Simulation summary

compound, system, method, remark, stable charge with the Fermi level at the VBM of 4H-SiC [e], stable charge with the Fermi level at the CBM of 4H-SiC [e]
Si on C's site near the interface of SiO2 on the polar faces of 4H-SiC, "3.8 Å into the 4H-SiC from interface 1, the Si face, (0001), of 4H-SiC against SiO2, at a site bonded to 4 Si", HSE, one site in one model; shallow levels aren't counted, 1, 0.00
a Si dangling bond (backed by three C) near the interface of Al2O3 on 4H-SiC(0001), "0.9 Å into the 4H-SiC from interface 1, the Si face, (0001), of 4H-SiC against Al2O3", r²SCAN, one site in one model; shallow levels aren't counted, 1, -1